First-principles data

formula; space group; system; method; remark; result
wurtzite GaN with 8.33% Be and 8.33% Ge on the cation sublattice; -; 0 GPa, Ga₄₀Be₄Ge₄N₄₈ quasirandom supercell, single configuration; DFT (LDA); not checked against measurements; electromechanical coupling kt² 1.3 %
scandium trialuminide; Pm-3m, No. 221; Al self-interstitial; RPBE; not checked against measurements; effective formation energy (stoichiometric crystal at 300 °C) 2.83 eV
Te on Mo's site in free-standing monolayer 2H-MoTe2; -; -; rev-vdW-DF2; -; most stable charge with Fermi level in mid gap 0.00 e
amorphous SiO2 with 4.1 OH per nm²; -; "reaction O-[C3H9Si]* + MoO2Cl2 → O-MoO2Cl* + [C3H9Si]Cl at a full inhibitor layer of hexamethyldisilazane (bound by SiMe3(NHSiMe3) + H* → SiC3H9* + SiC3H11N; 2.8 per nm²), less one molecule per cell,, 1.45 nm² cell, gas at 10 Pa"; transition-state theory on rev-vdW-DF2//r²SCAN+rVV10; "not checked against measurements; one patch of a glass that a learned potential made; the slab has a lower form; with estimated vibrations"; log10 of the rate constant of the reaction from the adsorbed state in s⁻¹ (400 °C) 1.1
cubic diamond (carbon); -; interstitial W atom, lowest-energy structure on the migration pathway; DFT-r2SCAN; "a rival form or path lies close; this method missed its lab check"; "lowest principal value of the elastic dipole (positive if it expands the crystal) (charge 0) 42.7 eV; middle principal value of the elastic dipole (positive if it expands the crystal) (charge 0) 58.2 eV; highest principal value of the elastic dipole (positive if it expands the crystal) (charge 0) 104.1 eV"
Si-terminated C54 TiSi2(010) under a thin melt-quenched Al2O3 layer; -; layer of 49 atoms per nm², mean of 2 samples, cut with its top layer 0.72 Å above the next (Ti) layer, 163 Å² surface cell, with a the shortest axis and c the longest; LAK + Boltzmann transport; "the same calculation in r2SCAN missed its lab check on pure metals; a learned potential made the layer; the bare face reconstructs in this cell"; "diffuseness 1 - p of electron scattering (share of drift momentum lost, 0 if specular) 0.836; added resistivity times thickness per surface of a thick film (averaged over current directions) 16.19 μΩ cm nm; added resistivity times thickness per surface of a thick film (current along [100]) 15.57 μΩ cm nm; added resistivity times thickness per surface of a thick film (current along [001]) 16.84 μΩ cm nm"
clean In₂O₃(111), bixbyite (D5_3) structure; -; reaction In(OiPr)2* + iPrOH(g) → In(OiPr)3* + H* (on O) at a top In atom (originally bonded to 5 O), 1.78 nm² supercell; r²SCAN+rVV10; "not checked against measurements; a state may be metastable"; reaction energy of the ligand's uptake -0.47 eV
amorphous InGaZnO4 of low density (4.75 g/cm³); -; "Zn atom (neighbours O at 1.85 and 1.96 Å; H at 1.55 Å; nearest metal In at 3.24 Å; 1.55 Å from the defect) at interstitial H (charge -1; as H on metal; nearest metals Zn at 1.6 Å, In at 2.5 Å, Zn at 2.7 Å, Zn at 3.0 Å and In at 3.1 Å)"; r²SCAN ΔSCF; "not checked against measurements; a learned potential made the glass; usually not the lowest form at this charge; includes a lasting rearrangement of the glass; without the cell's charged background, about 0.2 eV higher per unit of positive charge"; core-level Zn 2p binding-energy shift (relative to its element's mean in the defect-free film) 0.69 eV